{"formula": "cubic ruthenium monosilicide", "sg": "Pm3̄m, No. 221", "case": "Arᵢ diffusion, at the highest saddle point of the 3D migration path, Ar with 2 Si and 4 Ru neighbors and host Si off-site, while at the energy minimum Ar displaces one Si and sits on its site", "xc": "r2SCAN meta-GGA", "shortest Ar-Si interatomic distance [angstrom]": 2.20, "shortest Ar-Ru interatomic distance [angstrom]": 2.44, "off-center displacement of Ar from the vacancy at the nearest ideal Si site [angstrom]": 1.13, "Ar jump distance [angstrom]": 1.03}